{"formula": "copper adatom on ruthenium (0001)", "xc": "transition-state theory on RPBE with r2SCAN+rVV10's prefactor", "remark": "the same calculation in r2SCAN+rVV10 missed its lab check on barriers", "adatom hop rate per path along the easy diffusion direction at 25 °C [s⁻¹]": 3.9e+10, "adatom hop rate per path along the easy diffusion direction at 100 °C [s⁻¹]": 8.7e+10}
{"formula": "amorphous phosphosilicate with a 1:8 phosphorus-to-silicon atom ratio (represented by Si32P4O74)", "case": "one He atom, diffusion-path bottleneck for a single cell, surrounding ring of 12 Si, 1 P and 13 O, nearest atom of the undisturbed glass 2.22 Å from the centre, closest gas–glass pair He–O at 2.33 Å, evaluated at the transition state", "xc": "r2SCAN+rVV10", "remark": "the glass is a bond-switching model", "q_Bader(He) [e]": -0.02, "max. atomic displ. (host atoms) [Å]": 0.16, "energy cost of deforming the glass [eV]": 0.03}
{"formula": "Ti2N", "sg": "P4_2/mnm", "case": "vacancy-mediated migration of Ag, Ti-site species + V_Ti pair, chemical-potential range cut off by elemental precipitation or spontaneous vacancies, stability against other compounds not imposed", "xc": "RPBE on r2SCAN geometries", "remark": "the same calculation in r2SCAN missed its lab check; diffusion in real samples may be far faster", "Q with thermal equilibrium vacancies (Ti-rich limit) [eV]": 5.05, "Q with thermal equilibrium vacancies (N-rich limit) [eV]": 3.28}
{"formula": "amorphous In-Ga-Zn oxide (In:Ga:Zn = 5:1:3)", "case": "O atom (bonded to 4 In; 2.36 Å from the defect) at an O vacancy (charge +2; the missing O was bonded to 4 In; nearest metals In at 2.1 Å, In at 2.4 Å, In at 2.5 Å, In at 2.6 Å and Zn at 3.7 Å)", "xc": "r²SCAN", "remark": "not checked against measurements; a learned potential made the glass; without the cell's charged background, about 0.2 eV higher per unit of positive charge; with the core hole its sign may differ", "initial-state O 1s core-level binding energy shift relative to the O average in the defect-free film [eV]": 0.45, "initial-state O 1s core-level binding energy shift relative to the same atom in the defect-free structure [eV]": 0.21}